Computed values

ωB97M-V//ωB97X-D3(BJ) predicts that the gas-phase dissociation InF3(thf) → InF3 + THF (thf: tetrahydrofuran) (remark: not checked against measurements) has a BDE at 0 K of 1.34 eV.
PBE0-D3(BJ)//ωB97X-D3(BJ) gives the gas-phase dissociative ionization e⁻ + CF2ICF2I → CF2ICFI + F⁺ + 2 e⁻ (parent molecule: tetrafluoro-1,2-diiodoethane) a thermochemical threshold at 0 K of 22.05 eV.